According to DFT (PBEsol), MoPd7 [P-6m2, hexagonal] has a bulk modulus of 222 GPa.
According to SevenNet-l3i5 (machine-learned potential), ordered In0.6Ga0.4Sb [C2, monoclinic] has a bulk modulus of 34 GPa.
According to MACE-MPA-0 (machine-learned potential), Mg3WN4 [C2/m] has a bulk modulus of 79 GPa.
According to r2SCAN meta-GGA, YbBi2O4I [P4/mmm, tetragonal] has a bulk modulus of 48 GPa.
At the PET-OMAD-S (machine-learned potential) level, LuZrInAl [P4mm, tetragonal] shows a bulk modulus of 82 GPa.
According to r2SCAN meta-GGA, MgMnCoPt [F-43m, cubic] (lattice parameters set to MgMnRhPt values) has a bulk modulus of 91 GPa.
At the MACE-MPA-0 (machine-learned potential) level, SrNiPdGeSi [Pma2, orthorhombic] shows a bulk modulus of 87 GPa.
At the SevenNet-0 (machine-learned potential) level, Mn4Sb2AsP [P-3m1, trigonal] shows a bulk modulus of 76 GPa.
At the MACE-MPA-0 (machine-learned potential) level, ordered Ba0.25Ca0.75Se [Cmmm, orthorhombic] (lattice parameters set to BaCa3S4 values) shows a bulk modulus of 72 GPa.
According to MACE-MPA-0 (machine-learned potential), CoPd5 [C2/m, monoclinic] has a bulk modulus of 154 GPa.
At the EAM (force field) level, hcp copper shows a bulk modulus of 143 GPa. Measurements on Cu (Fm-3m) find a bulk modulus of 138 GPa (293 K, 99.9% purity).
At the r2SCAN meta-GGA level, Ag5Al3 [P3m1, trigonal] shows a bulk modulus of 102 GPa.
According to r2SCAN meta-GGA, LaGeNbO6 [P-31c, trigonal] has a bulk modulus of 152 GPa.
At the r2SCAN+D3(BJ) level, C20H12As4S4 [C2/c, monoclinic] shows a bulk modulus of 9 GPa.
According to PET-OMAD-S (machine-learned potential), Pb3CdSe4 [R-3m, rhombohedral] has a bulk modulus of 53 GPa.
According to DFT-LDA, PdZnIn4 [P4/mmm, tetragonal] has a bulk modulus of 78 GPa.
At the MACE-MPA-0 (machine-learned potential) level, BaZn2Si [R3m, rhombohedral] shows a bulk modulus of 41 GPa.
According to PET-OMAD-S (machine-learned potential), Ag2Au6BiSb [C2, monoclinic] has a bulk modulus of 115 GPa.
According to DFT (PBEsol), Na2AlF6 [P-3m1] (at 15 GPa) has a bulk modulus of 119 GPa.
According to r2SCAN+D3(BJ), BiSb3P4Se4 [P1, triclinic] (lattice parameters set to BiSb3P4S4 values) has a bulk modulus of 26 GPa.
According to SevenNet-0 (machine-learned potential), MgPtF6 [P-31c, trigonal] has a bulk modulus of 39 GPa.
According to SevenNet-0 (machine-learned potential), NbAu3 [Pmmn, orthorhombic] has a bulk modulus of 163 GPa.
At the SevenNet-l3i5 (machine-learned potential) level, YScAl4 [Pmma, orthorhombic] shows a bulk modulus of 81 GPa.
At the MACE-MPA-0 (machine-learned potential) level, Zr4PbC2Se [P-6m2, hexagonal] (lattice parameters set to Zr4SnC2Se values) shows a bulk modulus of 153 GPa.
At the DFT-LDA level, CaSnCl6 [R-3, rhombohedral] shows a bulk modulus of 36 GPa.
At the PET-OMat-S (machine-learned potential) level, Mn2Fe3Pd3 [R-3m] (remark: not the ground state) shows a bulk modulus of 120 GPa.
At the MACE-MPA-0 (machine-learned potential) level, PbHg3Te4 [P-43m, cubic] shows a bulk modulus of 35 GPa.
At the r2SCAN meta-GGA level, Rb2NbI6 [Fm-3m] shows a bulk modulus of 12 GPa.
According to DFT (PBEsol), Au5Pd [P4/mmm, tetragonal] has a bulk modulus of 180 GPa.
According to DFT (PBEsol), YMgAl4 [F-43m] has a bulk modulus of 74 GPa.
At the DFT (PBEsol) level, Ti2Cr2C3N [R-3m] shows a bulk modulus of 316 GPa.
According to HSE06 hybrid DFT, La2GaTe [Cmcm, orthorhombic] has a bulk modulus of 56 GPa.